Sr<sub>2</sub>Zr<sub>3</sub>O<sub>8</sub> (C2/m, No. 12), scandium at the zirconium position (ScZr) (site 2 of 2), site fraction 1/6 by SCAN0 → net spin magnetic moment per cell 1 μ_B, maximum spin magnetic moment on a single atom 0.280 μ_B
rhombohedral perovskite KNbO<sub>3</sub>, magnesium at the niobium position (MgNb), x_Mg = 14.3% by DFT (PBEsol) (remark: doubtful: the k-mesh, or the interpolation on it, may be too coarse) → net spin magnetic moment per cell 0.999 μ_B, maximum spin magnetic moment on a single atom 0.052 μ_B
TiSnPt2S8 (P3m1), neutral Sn interstitial, 36-atom cell by optB88-vdW (remark: doubtful) → net spin magnetic moment per cell 0.000 μ_B
wurtzite BeO, phosphorus at the oxygen position (PO), site fraction 1/36 by DFT (PBEsol) → net spin magnetic moment per cell 1 μ_B, maximum spin magnetic moment on a single atom 0.287 μ_B
wolframite-type MgWO<sub>4</sub>, silver at the magnesium position (AgMg), site fraction 1/4 by LDA+U (remark: doubtful: the moment doesn't fit the electron count, so bands are partly filled on this k-mesh) → net spin magnetic moment per cell 0.724 μ_B, maximum spin magnetic moment on a single atom 0.305 μ_B
CaP2N4 (Cc), neutral Ca vacancy, 28-atom cell by r2SCAN+D3(BJ) (remark: doubtful) → net spin magnetic moment per cell 0.440 μ_B, maximum spin magnetic moment on a single atom 0.203 μ_B
wurtzite-stannite MgCu<sub>2</sub>SiSe<sub>4</sub>, chlorine at the selenium position (ClSe) (site 1 of 3), site fraction 1/16 by vdW-DF-cx → net spin magnetic moment per cell 1 μ_B, maximum spin magnetic moment on a single atom 0.398 μ_B
tetragonal SrHfO<sub>3</sub> (I4/mcm, No. 140), tantalum at the hafnium position (TaHf), x_Ta = 25% by WC (remark: doubtful) → net spin magnetic moment per cell 0.222 μ_B, maximum spin magnetic moment on a single atom 0.159 μ_B